First-principles data

Calculations on PCl3 on Si(100)(2×1) with a single OH and a single H on each dimer, the OH groups aligned on one side of the row (adsorbed as the whole molecule, 0.85 per square nanometre) with r2SCAN+rVV10 (remark: at best metastable, as a reacted form is lower in r2SCAN+rVV10) yield a deformation energy of the surface of 0.02 eV, a deformation energy of the adsorbate of 0.01 eV, an interaction energy of the deformed adsorbate and surface of -0.48 eV, a nonlocal dispersion term of the adsorption energy of -0.26 eV, a zero-point energy change on adsorption of 0.02 eV and a highest harmonic wavenumber of the adsorbate of 491 cm-1.
Calculations on SiHCl3/a-Al2O3 with 7.2 surface OH groups per nm² (adsorbed as the whole molecule, 0.90 per square nanometre) with r2SCAN+rVV10 (remark: one small patch, and a learned potential made the glass; the surface is metastable, as it has a lower form; at best metastable, as a reacted form is lower in r2SCAN+rVV10; a bond of the surface opens) yield a deformation energy of the surface of 0.51 eV, a deformation energy of the adsorbate of 1.51 eV, an interaction energy of the deformed adsorbate and surface of -3.05 eV, a nonlocal dispersion term of the adsorption energy of -0.39 eV, a zero-point energy change on adsorption of 0.03 eV and a highest harmonic wavenumber of the adsorbate of 2240 cm-1.
Calculations on SiH3(NMe2) adsorbed on amorphous SiO2 with 4.1 OH per nm² (adsorbed as the whole molecule, 0.69 per square nanometre) with r2SCAN+rVV10 (remark: one small patch, and a learned potential made the glass; the surface is metastable, as it has a lower form) yield a deformation energy of the surface of 0.17 eV, a deformation energy of the adsorbate of 0.06 eV, an interaction energy of the deformed adsorbate and surface of -1.05 eV and a nonlocal dispersion term of the adsorption energy of -0.25 eV.
Calculations on O3 adsorbed on the clean m-HfO2(-111) surface (adsorbed as the whole molecule, 0.76 per square nanometre) with r2SCAN+rVV10 yield a deformation energy of the surface of 1.72 eV, a deformation energy of the adsorbate of 0.39 eV, an interaction energy of the deformed adsorbate and surface of -3.42 eV, a nonlocal dispersion term of the adsorption energy of -0.26 eV, a zero-point energy change on adsorption of 0.04 eV and a highest harmonic wavenumber of the adsorbate of 1109 cm-1.